Calculated properties

r2SCAN gives TiRhPdCu (space group Pmmm, no. 47) a formation energy per atom of -0.59 eV/atom.